H_i near the SiO2/Si0.75Ge0.25(110) interface, Si0.75Ge0.25 strained to Si, 5.2 Å from interface 2 in a-SiO2, bonded to 1 O for q = +1 and to 1 Si for q = -1 / TASK (remark: one site in one model; the same calculation in HSE06 missed its lab check) / +1/-1 trap level above the Si0.75Ge0.25 valence band edge: 0.42 eV